{"formula": "NaSc2I6", "sg": "#163", "xc": "r²SCAN+rVV10", "nearest neighbours (Sc–I) [Å]": 2.91, "nearest neighbours (Na–I) [Å]": 3.15}
{"formula": "BaIrAl4", "sg": "#51", "xc": "r2SCAN", "elastic constant (C11) [GPa]": 124, "elastic constant (C12) [GPa]": 51.7, "elastic constant (C13) [GPa]": 27.9, "elastic constant (C22) [GPa]": 141, "elastic constant (C23) [GPa]": 35.5, "elastic constant (C33) [GPa]": 79.6}
{"formula": "C16H6AuCuF10N2", "sg": "#1", "xc": "r²SCAN+rVV10", "bulk modulus [GPa]": 15}
{"formula": "Ba2Zn3", "sg": "Cmce", "xc": "r2SCAN", "interband ε2 (3 eV)": 9.4, "interband ε2 (5 eV)": 3.6}
{"formula": "CuIn2F8", "sg": "C2/m", "xc": "r²SCAN+U", "largest spin moment within a sphere [μB]": 0.82}
{"formula": "Sr2BiZnO5", "sg": "#36", "xc": "r2SCAN", "nearest neighbours (Zn–O) [Å]": 1.93, "nearest neighbours (Bi–O) [Å]": 2.23, "nearest neighbours (Sr–O) [Å]": 2.48}
{"formula": "C12H16Cl4N2Pd", "sg": "C2/m", "xc": "r²SCAN+SOC", "valence spin splitting [meV]": 0.00, "valence spin splitting coefficient α [eV Å]": 0.00, "conduction spin splitting [meV]": 0.00, "conduction spin splitting coefficient α [eV Å]": 0.00}
{"formula": "CoCrO4·H2O", "sg": "#15", "xc": "r²SCAN+U shifted to the HSE06 gap", "refractive index at 589 nm (at 7° from c)": 2.16, "refractive index at 589 nm (along b)": 2.29, "refractive index at 589 nm (nearly perpendicular to the bc plane)": 2.40}
{"formula": "Rb2AgPbF6", "sg": "#225", "xc": "r2SCAN", "mean Bader basin volume (Rb) [Å³]": 27.6, "mean Bader basin volume (Ag) [Å³]": 16.2, "mean Bader basin volume (Pb) [Å³]": 18.1, "mean Bader basin volume (F) [Å³]": 16.6}
{"formula": "C3H16N6O2S3", "sg": "#15", "xc": "r²SCAN+rVV10", "elastic constant (C11) [GPa]": 31.5, "elastic constant (C12) [GPa]": 13.4, "elastic constant (C13) [GPa]": 14.9, "elastic constant (C22) [GPa]": 28.1, "elastic constant (C23) [GPa]": 8.5, "elastic constant (C33) [GPa]": 31.6}
{"formula": "PbCuHgO4", "sg": "#74", "xc": "HSE06", "calculated band gap [eV]": 0.8}
{"formula": "Ba3RhAu", "sg": "P21/m", "xc": "r2SCAN", "elastic constant (C46) [GPa]": 2.5}